Computed values

Formula  Symmetry  Method  Result
Ca2Cu17  R-3m  r2SCAN  ρλ along the worst axis 13.9 ×10⁻¹⁶ Ω m²
CaPd3B  Cmcm  r2SCAN  ρλ along the worst axis 32.2 ×10⁻¹⁶ Ω m²
Sr2Ag4Ga3Sn  P-4m2  r2SCAN  ρλ along the worst axis 74.2 ×10⁻¹⁶ Ω m²
Hf4Ni15Ga  P4/mmm  r2SCAN  ρλ along the worst axis 161 ×10⁻¹⁶ Ω m²; degree of transport spin polarisation 22 %
Tb5Sb3  P63/mcm  r2SCAN+rVV10  ρλ along the worst axis 34.1 ×10⁻¹⁶ Ω m²
Ca2Ir3CuGe4  P-4m2  r2SCAN  ρλ along the worst axis 27.9 ×10⁻¹⁶ Ω m²
BaPtAgSb2  P4/nmm  r2SCAN+rVV10  ρλ along the worst axis 44.9 ×10⁻¹⁶ Ω m²
BaIr2GeAs  I4mm  r2SCAN  ρλ along the worst axis 27.8 ×10⁻¹⁶ Ω m²
Pd4PtIn  Cmmm  r2SCAN  ρλ along the worst axis 12.5 ×10⁻¹⁶ Ω m²
La8Bi4SbTe3  R-3m  r2SCAN+rVV10  ρλ along the worst axis 27.0 ×10⁻¹⁶ Ω m²
Ti4C2SbS  P-6m2  r2SCAN  ρλ along the worst axis 33.7 ×10⁻¹⁶ Ω m²
Lu3Cu4Ge4  Immm  r2SCAN  ρλ along the worst axis 45.0 ×10⁻¹⁶ Ω m²